Computed values

formula  space group  system  method  remark  result
V5Pd  #12  -  r2SCAN+rVV10  -  density of states within about 0.2 eV of the Fermi level 0.837 states/eV per atom
Nb3Ru4Al  R-3m  -  hybrid DFT (HSE06)  doubtful: the average over energy may be far from the value at the Fermi level itself, and can even change the other way  density of states within about 0.2 eV of the Fermi level 0.527 states/eV per atom
Ni5GaP  P4/mmm  +1% biaxial strain in the (100) plane  HSE03  -  density of states within about 0.2 eV of the Fermi level 0.110 states/eV per atom; energy relative to the unstrained cell 2.046 meV/atom; mean in-plane stress, positive in tension 2.836 GPa
NbS  #187  uniaxially strained by +1.5% along [1-100], zero transverse strain  hybrid DFT (HSE06)  -  density of states within about 0.2 eV of the Fermi level 0.522 states/eV per atom; mean Fermi velocity 6.696 10⁵ m/s; energy relative to the unstrained cell 3.261 meV/atom; uniaxial stress, positive in tension 4.474 GPa
Na4SnP2  #166  -  DFT (r2SCAN)  -  density of states within about 0.2 eV of the Fermi level 0.391 states/eV per atom
Pt5PbP  #123  -2.4% (110) biaxial strain  DFT (PBEsol)  -  density of states within about 0.2 eV of the Fermi level 0.437 states/eV per atom; energy relative to the unstrained cell 23.09 meV/atom; mean in-plane stress, positive in tension -9.214 GPa
ScTiCo2  #123  -  DFT-LDA  -  density of states within about 0.2 eV of the Fermi level 0.971 states/eV per atom; mean Fermi velocity 2.673 10⁵ m/s; largest spin moment on one atom 0.000 μB
V3PdCu  #107  -  SCAN  -  density of states within about 0.2 eV of the Fermi level 0.808 states/eV per atom